DFT results

* orthorhombic Mg5Pt6Sn (space group Cmmm, No. 65): r²SCAN reflectivity at 450 nm 55 %, reflectivity at 550 nm 54 %, reflectivity at 633 nm 60 %, reflectivity at 650 nm 62 %
* triclinic KPtH2Cl8 (space group P-1, No. 2): r²SCAN+rVV10 m* of holes at 2° from the a-axis 3.4 m_0, effective mass of holes at 3° to the ac-plane normal 4.5 m_0, hole mass 2° off the ab-plane normal 26 m_0
* orthorhombic YbInBr3 (space group Cmcm, No. 63): r²SCAN+rVV10 volume 31.4 Å^3/atom
* cubic PtAsP (space group P2_13, No. 198): r²SCAN E_form -0.68 eV atom⁻¹
* cubic Cr6GaSi (space group Pm-3, No. 200): r²SCAN wavelength of the reflectance dip 490 nm, reflectivity at the bottom of the spectral dip 53 %
* monoclinic BaSi7N10 (space group Pc, No. 7): r²SCAN shifted to the HSE06 gap direct-transition absorption onset at α = 1 × 10⁴ cm⁻¹ 5.86 eV, theoretical absorption onset energy minus bandgap 0.58 eV, direct-transition absorption onset at α = 10 × 10⁴ cm⁻¹ 6.09 eV, direct absorption coefficient at 589 nm 0.00 per μm, limiting efficiency of a 0.5-micrometre-thick solar cell based on the direct absorption spectrum 0.0 %
* monoclinic NaAu2F7 (space group C2/c, No. 15): r²SCAN volume 15.4 Å^3/atom
* orthorhombic BaAg4Se3 (space group Cmcm, No. 63): r²SCAN shear elastic modulus 8.0 GPa, modulus of elasticity in tension 22.8 GPa, Poisson's ratio σ 0.42, mass density 6.90 g/cm3, bulk modulus 46.1 GPa, Ranganathan–Ostoja-Starzewski anisotropy index 5.5
* orthorhombic NpMoC2 (space group Pnma, No. 62): r²SCAN Mo-site Vzz 7.05 ×10²¹ V/m², Mo-site field-gradient asymmetry parameter 0.62, Mo NQCC (absolute value) 3.75 MHz, max. NQR freq. (Mo) 1.06 MHz
* triclinic C2H12N2O16S3U2 (space group P1, No. 1): HSE theoretical minimum direct band gap 4.27 eV, theoretical band-gap energy (incl. SOC) 4.03 eV, theoretical smallest direct gap including spin–orbit coupling (SOC) 4.03 eV
* monoclinic RaSrP6 (space group Cm, No. 8): r²SCAN effective hole mass parallel to b 0.20 m_0, m* of holes at 2° from the a-axis 0.39 m_0, hole mass 2° off the ab-plane normal 15 m_0
* La7Ni2Te2 (space group Imm2): r²SCAN μ0M 0.001 T, spin polarization ratio at the Fermi level 3 %
* monoclinic BaNi3As2 (space group C2/m, No. 12): r²SCAN electron occupation of the 4p subshell per arsenic atom 4.1, mean energy of the filled arsenic 4p states measured from the Fermi level -3.98 eV
* orthorhombic Y(CO3)(OH): r²SCAN shifted to the HSE06 gap refractive index na at 589 nm 1.77, refractive index nb at 589 nm 1.71, n (E ∥ c, λ = 589 nm) 1.76
* cubic sodium bismuthide (Na3Bi) (space group Fm-3m, No. 225): r²SCAN+rVV10 valence-band separation Ev1 − Ev2 0.00 eV
* tetragonal Sc2MgGeC (space group P4/mmm, No. 123): r²SCAN shear elastic modulus 90.3 GPa, modulus of elasticity in tension 210 GPa, Poisson's ratio σ 0.16, mass density 3.90 g/cm3, bulk modulus 103 GPa, Ranganathan–Ostoja-Starzewski anisotropy index 0.05
* Sr2PuZrN4 (space group P2/m): r²SCAN absolute local spin moment on Pu including SOC 3.46 μB, total spin moment (SOC included) 3.84 μB per formula unit
* monoclinic PdAu2F8 (space group C2/m, No. 12): HSE max abs(m) in Au atomic spheres 0.48 μB
* tetragonal Mg3In4Al (space group I4/mmm, No. 139): r²SCAN unscreened Drude plasma energy 8.52 eV, lowest bare plasma energy over all polarisations 7.49 eV, lowest plasmon excitation energy 11.78 eV, −Re(ε)/Im(ε) at a wavelength of 633 nm 1.7, αs (opaque sample) 13 %, light transmittance τv of a 10 nm layer 13 %
* CeTcMnSi2 (space group I-4m2): r²SCAN unscreened Drude plasma energy 2.28 eV, lowest plasmon excitation energy 16.61 eV, αs (opaque sample) 46 %, light transmittance τv of a 10 nm layer 24 %, width of the hyperbolic region 0.00 eV, mean interband ε″ (800–2500 nm) 36
* Tl3Y3HfS8 (space group R-3m): r²SCAN+rVV10 shifted to the HSE06 gap RI at 589 nm (polarization ⊥ c) 2.69, n (E ∥ c, λ = 589 nm) 2.78
* monoclinic IrH2Br6 (space group C2/c, No. 15): HSE theoretical VBM–CBM gap 0.96 eV
* Ag3Au5 (space group Cmmm): r²SCAN 4d-projected local density of states at the Fermi level per eV per silver atom 0.038, 5d-projected local density of states at the Fermi level per eV per gold atom 0.080
* BaCu2CrS4 (space group I222): r²SCAN electron effective mass along [010] 8.5 m_0, me* along a 15 m_0, electron effective mass along the c axis 25 m_0